{"formula": "Na2HgO2", "sg": "I4/mmm, No. 139", "case": "[100], [001] shear strain component = +3.6%", "xc": "PET-OMat-S (machine-learned potential)", "energy relative to the unstrained structure [meV/atom]": 0.944, "shear stress [GPa]": 0.560}
{"formula": "fluorite CeO2", "case": "+1.5% [111] uniaxial strain", "xc": "DFT (r2SCAN)", "energy relative to the unstrained structure [meV/atom]": 1.253, "axial stress under uniaxial loading (tensile positive) [GPa]": 2.207}
{"formula": "HfZrGe4Si2O16", "sg": "C2/m, No. 12", "case": "ε_biax = -0.75% in the (001) plane", "xc": "DFT (PBE)", "remark": "doubtful: it includes the strain energy of another functional's geometry", "energy relative to the unstrained structure [meV/atom]": 4.874}
{"formula": "ZrHf2SSe5", "sg": "P3m1, No. 156", "case": "-0.5% [0001] uniaxial strain", "xc": "r²SCAN+rVV10", "energy relative to the unstrained structure [meV/atom]": 0.073, "axial stress under uniaxial loading (tensile positive) [GPa]": -0.187}
{"formula": "ordered MoS1.5Te0.5", "sg": "Imm2, No. 44", "case": "-1.6% [100] uniaxial strain", "xc": "PBE+D3(BJ)", "energy relative to the unstrained structure [meV/atom]": 3.152, "axial stress under uniaxial loading (tensile positive) [GPa]": -3.209}
{"formula": "HfZrO4", "sg": "Pmmn", "case": "+1% uniaxial strain along [010]", "xc": "BLYP", "energy relative to the unstrained structure [meV/atom]": 0.620, "axial stress under uniaxial loading (tensile positive) [GPa]": 1.840}
{"formula": "Ta6AsP5", "sg": "P-62m, No. 189", "case": "+2% [0001] uniaxial strain", "xc": "PET-OMat-S (machine-learned potential)", "energy relative to the unstrained structure [meV/atom]": 4.714, "axial stress under uniaxial loading (tensile positive) [GPa]": 4.937}
{"formula": "Ti2SiGe", "sg": "P2/m", "case": "+3% biaxial strain in the (001) plane", "xc": "PET-OMAD-S (machine-learned potential)", "energy relative to the unstrained structure [meV/atom]": 17.48, "average in-plane stress (tensile positive) [GPa]": 5.996}
{"formula": "stannite-type Cu2MnSnS4", "case": "ε_biax = +3% in the (110) plane", "xc": "MACE-MPA-0 (machine-learned potential)", "energy relative to the unstrained structure [meV/atom]": 11.90, "average in-plane stress (tensile positive) [GPa]": 3.038}
{"formula": "SiC", "sg": "P63mc, No. 186", "case": "+1% equibiaxial strain in (0001), other strain components zero", "xc": "PET-OMat-S (machine-learned potential)", "energy relative to the unstrained structure [meV/atom]": 3.713, "average in-plane stress (tensile positive) [GPa]": 5.535}
{"formula": "Sn3GeS2Se6", "sg": "P-3m1, No. 164", "case": "ε_biax = +0.8% in the (0001) plane", "xc": "PBE+D3(BJ)", "energy relative to the unstrained structure [meV/atom]": 1.168, "average in-plane stress (tensile positive) [GPa]": 0.952}
{"formula": "AuAg9In2", "sg": "Cmmm", "case": "+2.25% shear strain between [001] and [010]", "xc": "PET-MAD-S 1.6 (machine-learned potential)", "energy relative to the unstrained structure [meV/atom]": 1.061, "shear stress [GPa]": 0.826}